At the HSE06 level, a (10-10)-oriented La<sub>3</sub>MgZn<sub>4</sub> surface in R-3m (4.4 Å film) (remark: doubtful: it includes the strain energy of another functional's geometry) shows a surface formation energy of 0.94 J m⁻².
At the PBEsol level, Lu<sub>5</sub>ScSiZn<sub>5</sub> in Cmm2 shows a mean density of states in a window of roughly ±0.4 eV centred on E<sub>F</sub> of 0.662 states/eV per atom and an E<sub>mix</sub> (ref. Sc<sub>6</sub>Zn<sub>5</sub>Si and Lu<sub>6</sub>Zn<sub>5</sub>Si, both Cmmm) of 5.618 meV per atom.
According to r²SCAN-L, Sb on the Ta site in C<sub>5</sub>Si<sub>4</sub>Ta in P3m1 (1 in 4) has a mean density of states in a window of roughly ±0.4 eV centred on E<sub>F</sub> of 0.195 states/eV per atom.
At the rMS-RPBEl level, a (100)-oriented BaF<sub>4</sub>H<sub>2</sub>O<sub>2</sub>Te surface in Pmn2<sub>1</sub> (16.4 Å film) (remark: doubtful: it includes the strain energy of another functional's geometry) shows a surface formation energy of 0.06 J m⁻².
At the PBEsol level, C on the N site (next to 6 Nb) in N<sub>3</sub>Nb<sub>2</sub>Ti in P-6m2 (1 in 12) shows an energy of substitution of 2.25 eV.
According to HSE06, Cu<sub>2</sub>AgAsS<sub>4</sub> in Pmn2<sub>1</sub>, orthorhombic (remark: doubtful: two programs disagree under PBEsol) has a median of the optical transition energies of 5.839 eV.
At the PBEsol level, Fe<sub>8</sub>GaNbTa<sub>2</sub> in P3m1 (remark: doubtful) shows a mean density of states in a window of roughly ±0.4 eV centred on E<sub>F</sub> of 1.192 states/eV per atom, a spin polarization ratio near the Fermi energy of -3.42 % and a highest spin moment of any atom of 1.170 Bohr magnetons.
According to M08-HX, W on the vanadium site in tetragonal zircon BiO<sub>4</sub>V in I4<sub>1</sub>/amd (25% W) has a computed largest gap near E<sub>F</sub> of 2.557 eV, a computed gap between the highest occupied and lowest unoccupied levels of 0.000 eV, a net magnetic moment of the simulation cell (spin only) of 1 Bohr magnetons and a highest spin moment of any atom of 0.592 Bohr magnetons.
At the SOGGA11 level, Ag on the Sr site in O<sub>6</sub>SrV<sub>2</sub> in C2/m (1 in 6) shows a computed largest gap near E<sub>F</sub> of 1.894 eV and a computed gap between the highest occupied and lowest unoccupied levels of 0.348 eV.
According to r²SCAN-L, Ta substituting for Ti in B11 TiAg in P4/nmm (1 in 16) (remark: doubtful: it includes the strain energy of another functional's geometry) has an energy of substitution of 0.51 eV.
According to TM, C<sub>3</sub>SiTa<sub>2</sub>W<sub>2</sub> in C2/m (remark: doubtful: it includes the strain energy of another functional's geometry) has a ΔH<sub>f</sub> of -0.09 eV/atom.
According to r²SCAN+rVV10, the (100) surface of Co3PtPd2 in C2/m (5.5 Å film) has a mean density of states in a window of roughly ±0.2 eV centred on E<sub>F</sub> of 0.861 states/eV per atom, a spin polarization ratio near the Fermi energy of -65.54 % and a highest spin moment of any atom of 2.205 Bohr magnetons.